{"formula": "InAl₂Sb₃", "sg": "#6", "case": "neutral Al vacancy (V(Al)) (site 3 of 4), supercell of 24 atoms", "xc": "DFT-r2SCAN", "mean outward displacement of first-shell atoms from the defect site [angstrom]": -0.201, "maximum atomic displacement in the host lattice [angstrom]": 0.526}
{"formula": "RhPt₃Al₄", "sg": "#146", "xc": "r²SCAN+SOC", "density of states within about 0.4 eV of the Fermi energy [states/eV per atom]": 0.395}
{"formula": "Ga₂AsBi", "sg": "#122", "xc": "DFT-r2SCAN", "a-axis length [angstrom]": 6.019, "c lattice constant [angstrom]": 11.92, "crystallographic density D_x [g/cc]": 6.512, "mean NN distance [angstrom]": 2.543, "minimum nearest-neighbour distance [angstrom]": 2.482}
{"formula": "HgAlBSnO6", "sg": "R3", "xc": "DFT-r2SCAN", "crystallographic density D_x [g/cc]": 6.324, "mean NN distance [angstrom]": 1.671, "a-axis length [angstrom]": 5.120, "c lattice constant [angstrom]": 15.72, "avg. distance from B to its 3 NNs [angstrom]": 1.399, "avg. distance from Al to its 3 NNs [angstrom]": 1.682}
{"formula": "Na2AgPbCl6", "sg": "R3", "case": "S substituting for Cl (site 2 of 2), 1 in 24", "xc": "PET-MAD-S 1.6 (machine-learned potential)", "substitutional energy [eV]": 2.0}
{"formula": "Pd₃Au₄", "sg": "#71", "xc": "HSEsol", "calculated band gap [eV]": 0.0}
{"formula": "Li₄H₁₆AsP₃C₄O₁₂", "sg": "#1", "xc": "r²SCAN+D3(BJ)", "calculated band gap [eV]": 6.0}
{"formula": "In3P2As", "sg": "P1", "case": "S substituting for P (site 1 of 3), 1 in 12", "xc": "SevenNet-0 (machine-learned potential)", "substitutional energy [eV]": -0.5}
{"formula": "Ta₅Mo", "sg": "#12", "xc": "DFT-r2SCAN", "a-axis length [angstrom]": 10.37, "lattice parameter b [angstrom]": 3.252, "c lattice constant [angstrom]": 6.595, "crystallographic density D_x [g/cc]": 15.74, "mean NN distance [angstrom]": 2.789, "lattice parameter β (conventional cell) [°]": 108.4}
{"formula": "Sc₂AgGa(110) slab", "sg": "#123", "case": "4.7 Å thick layer", "xc": "r²SCAN+SOC", "density of states within about 0.2 eV of the Fermi energy [states/eV per atom]": 0.938}
{"formula": "MgCdZn₂Te₄", "sg": "#82", "case": "neutral Cd vacancy (V(Cd)), supercell of 40 atoms", "xc": "DFT-r2SCAN", "mean outward displacement of first-shell atoms from the defect site [angstrom]": -0.204, "maximum atomic displacement in the host lattice [angstrom]": 0.212}
{"formula": "Pd₄P", "sg": "#88", "xc": "DFT-r2SCAN", "density of states within about 0.2 eV of the Fermi energy [states/eV per atom]": 0.394}
{"formula": "AuBi₂Te", "sg": "#166", "case": "neutral Te vacancy (V(Te)), supercell of 28 atoms", "xc": "DFT-r2SCAN", "mean outward displacement of first-shell atoms from the defect site [angstrom]": -0.433, "maximum atomic displacement in the host lattice [angstrom]": 0.762}
{"formula": "MoCu", "sg": "#123", "xc": "r²SCAN+SOC", "density of states within about 0.2 eV of the Fermi energy [states/eV per atom]": 0.677, "avg. Fermi velocity v_F [10⁵ m/s]": 5.799}
{"formula": "SrCaSn", "sg": "#216", "xc": "WC", "remark": "doubtful", "hole effective mass (harmonic mean over directions) [m₀]": 0.478}
{"formula": "ZnV₂O₆", "sg": "#38", "xc": "DFT-r2SCAN", "ΔH_f [eV atom⁻¹]": -2.3}
{"formula": "YPtNi", "sg": "P-62m", "case": "(10-10) surface, 11.7 Å film", "xc": "DFT-HSE06", "remark": "doubtful: it includes the strain energy of another functional's geometry", "specific surface energy [J m-2]": 1.6}
{"formula": "Cu₂MnGaSe₄", "sg": "#121", "xc": "DFT-PBEsol", "a-axis length [angstrom]": 5.569, "c lattice constant [angstrom]": 10.98}
{"formula": "CsCdAs", "sg": "P4/nmm", "case": "(100) surface, 6.9 Å film", "xc": "DFT (LDA)", "valence band maximum below the vacuum level [eV]": 3.0}
{"formula": "Cd₄Hg₃Te₇", "sg": "#5", "xc": "M05-2X", "calculated max. energy gap near E_F [eV]": 2.882, "calculated HOMO-LUMO energy gap ΔE_HL [eV]": 2.882}
{"formula": "MgCdSSe", "sg": "Pmn21", "xc": "sX-LDA", "calculated band gap [eV]": 2.0}
{"formula": "BaFeSi₃(100) slab", "sg": "#107", "case": "12.7 Å thick layer", "xc": "DFT-PBEsol", "remark": "doubtful", "density of states within about 0.2 eV of the Fermi energy [states/eV per atom]": 0.734, "spin polarization near the Fermi level [%]": -12.01, "highest spin moment of any atom [Bohr magnetons]": 2.066}
{"formula": "U₂Pt₂In", "sg": "#136", "xc": "DFT-PBEsol", "magnetic moment [μ_B/atom]": 0.6}
{"formula": "IrPt₃B₈", "sg": "#42", "xc": "DFT-r2SCAN", "density of states within about 0.4 eV of the Fermi energy [states/eV per atom]": 0.301}
{"formula": "Al₅As₂Sb₃(11-20) slab", "sg": "#160", "case": "6.3 Å thick layer", "xc": "DFT (LDA)", "remark": "doubtful: it includes the strain energy of another functional's geometry", "specific surface energy [J m-2]": 0.8}
{"formula": "Bi6O3GeS5", "sg": "Cmme", "case": "middle pair", "xc": "DFT (LDA)", "remark": "doubtful: the moment doesn't fit the electron count, so bands are partly filled on this k-mesh", "net spin magnetisation per cell [Bohr magnetons]": 1.42, "highest spin moment of any atom [Bohr magnetons]": 0.366}
{"formula": "AgCu₅", "sg": "#65", "xc": "EAM (force field)", "B_0 [GPa]": 144}
{"formula": "Pt3Cu7", "sg": "C2/m", "case": "(010) surface, 7.5 Å film", "xc": "DFT-PBEsol", "density of states within about 0.2 eV of the Fermi energy [states/eV per atom]": 0.482}
{"formula": "Pb₄Sn₂Se₅Te", "sg": "#156", "case": "Na replacing Pb (Na(Pb)) (site 1 of 4), 1 out of 12", "xc": "DFT-r2SCAN", "remark": "doubtful", "substitutional energy [eV]": -0.7}
{"formula": "Y3NbRu4", "sg": "P4/mmm", "case": "neutral Ru vacancy (9-fold site), 32-atom cell, from the pure elements", "xc": "DFT-PBEsol", "formation energy [eV]": 1.7}
{"formula": "Rb4PtAs2", "sg": "R-3m", "case": "Sn substituting for As, 1 in 8", "xc": "DFT-r2SCAN", "density of states within about 0.4 eV of the Fermi energy [states/eV per atom]": 0.665}
{"formula": "Cu2HgGeS2Te2", "sg": "Fmm2", "xc": "DFT-r2SCAN", "calculated band gap [eV]": 0.0}